r²SCAN run on YHf2Ga2 in P4/mbm finished: ΔHf = -0.4 eV atom⁻¹
r²SCAN run on cubic Zr3PbBa4O12 in Im-3m finished: electric field gradient asymmetry η at the zirconium nucleus = 0.00, Zr NQCC (absolute value) = 3.90 MHz, highest zero-field quadrupole resonance frequency of the Zr nuclei = 1.17 MHz
r2SCAN+rVV10 run on rhombohedral C12H28Br12Cu6N4Pb in R-3 finished: energy above the hull (EAH) = 115 meV per atom, crystal binding energy relative to isolated atoms = 3.83 eV atom⁻¹, D_calc = 3.63 g cm⁻³, formation energy per atom including spin-orbit coupling = -0.288 eV atom⁻¹
r²SCAN run on monoclinic Ga5ZnAg6 in C2/m finished: mean Ag Bader volume = 17.8 Å³, mean Zn Bader volume = 14.3 Å³, mean Ga Bader volume = 16.3 Å³
r2SCAN+rVV10 shifted to the HSE06 gap run on hexagonal Mo2WSe6 in P-6m2 finished: RI (long-wavelength limit) = 3.49, clamped-ion dielectric permittivity ε(∞) = 12.1, refractive index at 589 nm = 4.21, Δn(λ → ∞) = 0.751, double refraction for 589 nm light = 1.383, direct absorption onset at α = 1 μm⁻¹ = 1.87 eV
r²SCAN run on CaRhGa4 in Cmcm finished: imaginary part of the interband dielectric function at 3 eV = 12, imaginary part of the interband dielectric function at 5 eV = 6.1
r2SCAN shifted to the HSE06 gap run on monoclinic ZrPO4 in Cm finished: RI (long-wavelength limit) = 1.85, clamped-ion dielectric permittivity ε(∞) = 3.43, refractive index at 589 nm = 1.89, Δn(λ → ∞) = 0.149, double refraction for 589 nm light = 0.166, V-number = 33
r2SCAN+rVV10 shifted to the HSE06 gap run on triclinic C8H15FN6O4S in P-1 finished: RI (long-wavelength limit) = 1.67, clamped-ion dielectric permittivity ε(∞) = 2.80, refractive index at 589 nm = 1.70, Δn(λ → ∞) = 0.336, double refraction for 589 nm light = 0.371, V-number = 31
r2SCAN+U run on orthorhombic chromium uranate in Pbcn finished: magnetic moment at the Cr site = 2.39 μB, magnetic moment at the U site = 0.98 μB; vs observed: ordered moment = 2.4 μB (for Cr)
r²SCAN run on tetragonal ordered TiPdCuGa0.5Al0.5 in P-4m2 finished: CIE L* = 71, CIELAB a* = 4, color parameter b* = 1, chroma C* = 5
r²SCAN run on monoclinic Mo3Na2Te3O16 in C2 finished: conduction-band density-of-states effective mass = 17 m_0, effective density of states at the conduction band edge at 300 K = 1.8e+21 cm^-3, energy of the next conduction band above the lowest one = 0.00 eV, hole eff. mass = 1.7 m_0, mdh* = 2.2 m_0, effective density of states in the valence band at 300 K = 8.1e+19 cm^-3
r²SCAN run on tetragonal ZrY2N3 in I4/mmm finished: 4d-projected local density of states at the Fermi level per eV per yttrium atom = 0.23, 4d-projected local density of states at the Fermi level per eV per zirconium atom = 0.43, 2p-projected local density of states at the Fermi level per eV per nitrogen atom = 0.066